splitting of chemisorbed CH2CC into adsorbed CHCC and a hydrogen adatom on Si-terminated NiSi2(111); harmonic transition-state theory on RPBE//rev-vdW-DF2; base-10 logarithm of the forward reaction rate constant in s⁻¹ at 200 °C: -3.5; base-10 logarithm of the forward reaction rate constant in s⁻¹ at 300 °C: -0.6; base-10 logarithm of the forward reaction rate constant in s⁻¹ at 400 °C: 1.5; common logarithm of the rate constant of the back reaction in s⁻¹ per site, at 300 °C and unit coverages: 3.8
beta-Si3N4, phosphorus substituting for silicon paired with oxygen in an interstitial position, 0 charge state, S = 1/2, symmetry close to Cs; PBEsol on HSE06 geometries; net unpaired spin on all nitrogen atoms combined: 0.97 electrons; net unpaired spin on all oxygen atoms combined: 0.00 electrons; net unpaired spin on all phosphorus atoms combined: 0.00 electrons; net unpaired spin on all silicon atoms combined: 0.03 electrons
first intermediate in the aqueous cleavage of the Si-N bond of SiF3-NHSiH3 (a cluster model of silicon nitride) by HF with H3O⁺, 3 further explicit waters, etchant at 1 mol/L, its parts already together, associative path; at this point: adduct; B3LYP-D4/C-PCM; Si(central)–N(leaving) bond length: 1.745 Å
interstitially incorporated Ge in amorphous Ti42C17N41, atom relaxed after insertion at the largest voids, unweighted mean over sites; RPBE on r²SCAN geometries (remark: not checked against measurements; a learned potential made the glass); incorporation energy with respect to bulk Ge: 1.49 eV
W [Im-3m]; RPBE on rescaled r²SCAN geometries (remark: not checked against measurements); ballistic conductance per cross-sectional area of the bulk crystal for [1-21] transport at room temperature: 0.855 ×10¹⁵ S/m²
lanthanum- and niobium-codoped HfO2, space group Pbcn (No. 60), cation-site fractions 6.25% La and 6.25% Nb, zero stress, one Hf28La2Nb2O64 special quasirandom structure (SQS); HSE06 on r²SCAN+rVV10 geometries (remark: not checked against measurements); relative energy (polar Pca2_1 phase = 0): -9.1 meV per formula unit
Al substituting for Ni at the Σ7 (321)[-111] symmetric tilt grain boundary in CsCl-type NiAl, boundary-plane supercell of 0.92 nm² containing one antisite atom; r2SCAN (remark: not checked against measurements); antisite-induced change in the ideal work of separation, per antisite atom, in the Rice-Wang model (negative if cohesion is weakened), antisite atom at the lowest-energy site on either fracture surface: -0.53 eV; change in the work of separation per unit area, antisite atom at its most stable site on either fracture surface: -0.09 J/m^2; ΔE_seg^s, bulk NiAl substitutional site → most stable site on either fracture surface, antisite atom (negative if segregation is favored): -1.42 eV
bare Ru(0001), tricarbonyl(trimethylenemethane)ruthenium adsorbed on a full inhibitor layer of 1,3-dimethylimidazol-2-ylidene (bound by IMe → C5H7N2* + ½ H2; 3.8 per nm²), less one molecule per cell,, 1.57 nm² cell; transition-state theory on optB88-vdW//r²SCAN+rVV10 (remark: not checked against measurements; the adsorbed precursor has a lower state, perhaps behind a barrier; with estimated vibrations); Arrhenius activation energy of molecular desorption at 250 °C: 0.86 eV; log10 of the molecular desorption rate constant in s⁻¹ at 150 °C: 7.3; log10 of the molecular desorption rate constant in s⁻¹ at 250 °C: 9.2; log10 of the molecular desorption rate constant in s⁻¹ at 350 °C: 10.6
monoclinic Ga2O3, carbon substituting for oxygen paired with lithium substituting for gallium, lowest-energy configuration for each charge state; DD-r²SCAN (remark: not checked against measurements); relaxation volume in charge state +2 with the Fermi level at the valence band maximum: 9.4 Å^3; relaxation volume at charge +2, Fermi level at the bottom of the conduction band: 23.8 Å^3; strain derivative of the defect formation energy, dE_f/dε, for biaxial tension in the (001) plane, q = +2, E_F at the VBM: -25 meV/%; slope of defect formation energy vs. tensile strain, uniaxial stress along [100], charge +2, Fermi level at the valence band edge: 61 meV/%
wurtzite CdSe, fluorine in an interstitial position; HSE06 (remark: a lower state may be missing; this method missed its lab check); upper limit of the stable charge-state range: 1 e; lowest stable defect charge state: -1 e
pristine Cu(111), bis(cyclopentadienyl)cobalt adsorbed on a full inhibitor layer of butanethiol (bound by BuSH → C4H9S* + ½ H2; 6.1 per nm²), less one molecule per cell,, surface cell area 1.48 nm², p = 10 Pa; transition-state theory on rev-vdW-DF2//r²SCAN+rVV10 (remark: not checked against measurements; with estimated vibrations); log10 θ_eq of the intact molecule at 250 °C, neglecting reactions: -9.5
an extra Ru atom in hydrogenated amorphous silicon carbide (SiC:H) with 42% H, charge 0, mean over cells' lowest sites; PBEsol on r²SCAN geometries (remark: not checked against measurements; the glass is a bond-switching model); incorporation energy with respect to bulk Ru: 0.94 eV; E_sol vs. isolated Ru atom: -6.82 eV
free pair of neutral rubidium and osmium atoms, most stable electronic state found; scalar-relativistic r²SCAN; energy of the HOMO with the atoms 0.35 Å apart: -3.50 eV; energy of the HOMO with the atoms 0.4 Å apart: -3.94 eV; energy of the HOMO with the atoms 0.45 Å apart: -4.53 eV; energy of the HOMO with the atoms 0.5 Å apart: -4.27 eV; energy of the HOMO with the atoms 0.6 Å apart: -3.59 eV; energy of the HOMO with the atoms 0.7 Å apart: -3.52 eV
wurtzite GaN, aluminum substituting for gallium paired with a native nitrogen interstitial, charge -1, C1 symmetry, local vibrational mode: the highest of 8; r2SCAN; isotopic shift in harmonic frequency on replacing the defect's ¹⁴N with ¹⁵N: -24.6 cm-1; ¹⁴N → ¹⁵N isotope shift of the harmonic frequency for an N atom 1.49 Å from the defect N atom: -9.1 cm-1
bare TiN(100), O atom (bonded to C; 5.3 Å above the adsorbate-free surface's top heavy atom) of intact adsorbed Mo(CO)6, coverage 0.86 per nm²; r²SCAN ΔSCF on r²SCAN+rVV10 geometries (remark: not checked against measurements); initial-state part of the O 1s shift (relative to O bonded to C in gaseous hexacarbonylmolybdenum, after adding the adsorbate-free surface's work function): -1.04 eV
dissociative (e,2e) ionization of gas-phase Ru(PF3)3 to PF3⁺ and neutral Ru(PF3)2; B2GP-PLYP-D3(BJ)//ωB97X-D3(BJ) (remark: not checked against measurements; a ground state's spin is unsure); 0 K thermochemical limit for the reaction: 13.30 eV
a rearranged form of fluorinated rutile TiO2(110), with terminal F and bridging F, after replacing 1.7 O per nm² by 2 F each, 1.15 nm² cell; r²SCAN+rVV10 (remark: a rebuilt layer, which a real surface needn't reach; sensitive to the slab's thickness); mean net Bader charge before modification, lifted surface Ti atoms bonded to 2 added F atoms: 2.41 e; mean Bader charge after the modification, lifted surface Ti bonded to 2 F of the added atoms: 2.51 e; mean length of the intact back bonds to F, O before the modification (lifted surface Ti bonded to 2 F of the added atoms): 1.983 Å; mean length of the intact back bonds to F, O after the modification (lifted surface Ti bonded to 2 F of the added atoms): 1.952 Å
the reaction SiClI2* → SiClI* + I* on Si-terminated CoSi2(111); harmonic transition-state theory on r²SCAN+rVV10//rev-vdW-DF2 (remark: the same calculation in rev-vdW-DF2 missed its lab check on barriers); base-10 logarithm of the forward reaction rate constant in s⁻¹ at 200 °C: 13.0; base-10 logarithm of the forward reaction rate constant in s⁻¹ at 300 °C: 13.0; base-10 logarithm of the forward reaction rate constant in s⁻¹ at 400 °C: 12.9; common logarithm of the rate constant of the back reaction in s⁻¹ per site, at 300 °C and unit coverages: 7.6
Ca in place of Al at the 180° domain wall on (10-10) in wurtzite AlN, the zigzag inversion boundary IDB*, charge -1, one defect per 185 Å² of wall, wall moving held flat; r²SCAN+rVV10 (remark: not checked against measurements); barrier to domain-wall motion in the defect-free reference, same wall area: 6.034 eV
F-terminated m-HfO2(-111) (18.3 F nm⁻²), ligand transfer F* + Hhfac → hfac* + HF, which hands hfac to a top Hf atom (originally bonded to 5 F and 3 O), 1.31 nm² surface cell; RPBE//r²SCAN+rVV10 (remark: not checked against measurements; includes a rearrangement after desorption; the starting site has a lower form; the surface is metastable, as it has a lower form); energy to desorb the gaseous product: -0.13 eV
surface reaction CH3CH(CH2)NC* + O* ⟶ CH3C(CH2)NC* + OH* on the Ni(111) slab; optB88-vdW//rev-vdW-DF2 (remark: not checked against measurements); ΔE_rxn (species adsorbed separately): 0.01 eV
the gas-phase dissociative electron attachment e⁻ + ScFCl2 → ScCl2⁻ + F; B2GP-PLYP-D3(BJ)//ωB97X-D3(BJ) (remark: not checked against measurements); 0 K thermochemical limit for the reaction: 5.25 eV
the aqueous cleavage of the Si-N bond of Si(NHSiH3)(OH)2-NHSiH3 (a cluster model of silicon nitride) by acid hydrolysis with H3O⁺, 3 further explicit waters, etchant at 1 mol/L, associative path; ωB97M-V/SMD//B3LYP-D4 (remark: this method missed its lab check; ωB97M-V's Si-N barriers are far below those from measured etch rates); ΔG‡ at 25 °C (maximum rise in G from the reactants or any prior minimum): 46.5 kJ mol⁻¹; per-bond log10 TST rate (rate in s⁻¹) for 1 M etchant at T = 25 °C: 4.7; log10 of the bimolecular Eyring rate constant per bond (L mol⁻¹ s⁻¹, 25 °C, dilute limit): 4.7
amorphous GaZnO_x (Ga/Zn = 1/2), Zn atom (bonded to 4 O; 3.38 Å from the defect) at interstitial H (charge -1; as a hydroxyl; nearest metals Ga at 2.3 Å, Zn at 2.3 Å, Zn at 2.4 Å, Zn at 2.6 Å and Zn at 2.7 Å); LAK on r²SCAN geometries (remark: such values missed their lab check; a learned potential made the glass; metals trap two of the electrons, and in HSE06 such forms are almost never as stable as charge +1; includes a lasting rearrangement of the glass); electric quadrupole interaction constant C_Q(⁶⁷Zn): -20.1 MHz